formula  space group  system  method  remark  isotropic surface stress f (tensile positive) [N/m]
Co6Ge2B  Amm2  (011) surface, ending in Co over Ge  r2SCAN  -  2.8
(010)-oriented orthorhombic BIrPd surface  Fdd2  B-terminated, with IrPd beneath  r2SCAN  -  1.7
(001)-oriented tetragonal ClPrTe surface  P4/nmm  Te-terminated, with Pr beneath  r²SCAN+rVV10  4f levels left out  2.2
(10-10)-oriented hexagonal CuSiY surface  P63/mmc  terminated by half a plane of Y, with CuSi beneath  r2SCAN  -  -0.2
(100)-oriented tetragonal GeNiPd surface  P4/nmm  terminated by half a plane of GeNiPd, with GeNiPd beneath  r2SCAN  -  0.3
Sc6AsO12  R-3  (14-50) surface, ending in 2 O over Sc6AsO8  r2SCAN  -  1.7
(120)-oriented orthorhombic AsEuNaS4 surface  Ama2  terminated by half a plane of S, with half a plane of EuS2, half a plane of S and As beneath  r2SCAN  -  0.4
(01-12)-oriented rhombohedral Cr6LaS8 surface  R-3  terminated by half a plane of S, with Cr beneath  r2SCAN  -  0.8
BaSrMg2  Fm-3m  (110) surface, ending in BaSrMg2 over BaSrMg2  r2SCAN  -  0.1
(111)-oriented cubic SbTh surface  Fm-3m  terminated by half a plane of Th, with Sb beneath  r²SCAN+rVV10  -  0.1
(20-1)-oriented monoclinic AgCuTe3Zr surface  C2/m  Te-terminated, with Te and Zr beneath  r²SCAN+rVV10  -  0.4
GdBiO4  C2/c  (010) surface, ending in 2 O over Gd  r2SCAN  -  1.1